Computed values

Task: estimate the r2SCAN+SOC result for Ti5Mo4Al (space group P4/mmm).
Answer: density of states within about 0.2 eV of the Fermi level 1.291 states/eV per atom

Q: What does PET-MAD-S 1.6 (machine-learned potential) give for NbWGe2Si2 (space group C2/m)?
A: The bulk modulus is 164 GPa.

Q: What does r²SCAN give for MgCdSSe (space group P3m1)?
A: The lowest optical phonon at the zone centre (negative if imaginary) is 27.66 cm⁻¹, the mean electronic relative permittivity is 4.820 and the long-wavelength refractive index (mean over directions) is 2.195.

Task: estimate the GFN1-xTB (tight binding) result for In3Ga4P4As3 (space group R3m).
Answer: volume 24.3 Å³ per atom

Task: estimate the r²SCAN result for BeAg2GeO4 (space group I-4).
Answer: hole mass (harmonic mean over directions) 2.801 m_e

Task: estimate the PET-MAD-S 1.6 (machine-learned potential) result for PtPd2In3 (space group P4/mmm).
Answer: shear modulus (Hill average) 20.70 GPa, Young's modulus (Hill average) 58.66 GPa, elastic constant C11 120.6 GPa, elastic constant C12 116.1 GPa, elastic constant C13 113.5 GPa and elastic constant C33 128.2 GPa

Task: estimate the r2SCAN+D3(BJ) result for HgGa4P4Se (space group R3m).
Answer: volume 21.4 Å³ per atom

Q: What does PET-MAD-S 1.6 (machine-learned potential) give for MgHg2Se3 (space group P6_3mc)?
A: The elastic constant C44 is 13.81 GPa, the Poisson's ratio (Hill average) is 0.351, the longitudinal speed of sound in a polycrystal is 3.246 km/s, the transverse speed of sound in a polycrystal is 1.553 km/s and the elastic Debye temperature is 169.9 K.

Task: estimate the r²SCAN result for CaAgO2 (space group C2/m).
Answer: bulk modulus 106 GPa

Q: What does HSE give for Ba2Cd3AgGe4 (space group C222)?
A: The formation energy is -0.40 eV per atom.

Q: What does r²SCAN give for Al5N3As2 (space group Cm)?
A: The lowest optical phonon at the zone centre (negative if imaginary) is 87.31 cm⁻¹.

Task: estimate the PET-OMAD-S (machine-learned potential) result for TiCuAl4 (space group P3m1).
Answer: formation energy -0.05 eV per atom